Calculated properties

aqueous [Mn(C2HO4)(H2O)4]⁺, octahedral, sextet, ligand bound by 2 carboxyl O, protonated at carboxyl O; ligand, in any protonation state: oxalate by B3LYP-D4/C-PCM with 12 explicit outer waters → mean bond length from Mn to the ligand's carboxyl O 2.284 Å, mean bond length from Mn to water 2.191 Å, number of hydrogen bonds donated to the outer waters 8, number of hydrogen bonds accepted from the outer waters 3